First-principles data

We ran HSE06 on Ni on Si's site in diamond cubic Si in Fd-3m (charge -1, spin 1/2, about Cs symmetry, nucleus: Si with 1 Ni at 2.24 Å and 3 Si at 2.30 to 2.38 Å, 2.24 Å from the atom with the most spin) (remark: not the lowest state that a search found; the ground state is unsure; the isotropic part lacks core polarization) and found that its ²⁹Si Fermi contact term is 14.3 MHz and its ²⁹Si anisotropic hyperfine parameter b (with A∥ = a + 2b) is 1.14 MHz.
We ran PBEsol on HSE06 geometries on substitutional Mg on the Si site (MgSi) in 4H-SiC (4H polytype, charge 0, spin 1, on the quasi-cubic site of Si, about Cs symmetry, nucleus: Si with 4 C at 1.85 to 1.89 Å, 1.85 Å from the atom with the most spin, mean of 2 alike) (remark: the isotropic part lacks core polarization) and found that its ²⁹Si Fermi contact term is 8.28 MHz and its ²⁹Si anisotropic hyperfine parameter b (with A∥ = a + 2b) is -0.34 MHz.
We ran HSE06 on Au at an interstitial site (Au_{i}) in beta-Si3N4 (charge -2, spin 1/2, about Cs symmetry, nucleus: Si with 4 N at 1.68 to 1.74 Å, 5.54 Å from the atom with the most spin) (remark: this charge is never the stable one; the isotropic part lacks core polarization) and found that its ²⁹Si Fermi contact term is -19.7 MHz and its ²⁹Si anisotropic hyperfine parameter b (with A∥ = a + 2b) is -1.06 MHz.
When substitutional Sc on the Si site (ScSi) in alpha-quartz SiO2 in P3_221 (charge 0, spin 1/2, about C1 symmetry, nucleus: Si with 4 O at 1.60 to 1.63 Å, 3.47 Å from the atom with the most spin) is calculated with DD-PBE0 on HSE06 geometries (remark: HSE06, which gave the structure, may spread the hole too far; the isotropic part lacks core polarization), the ²⁹Si Fermi contact term is 2.56 MHz and the ²⁹Si anisotropic hyperfine parameter b (with A∥ = a + 2b) is -0.41 MHz.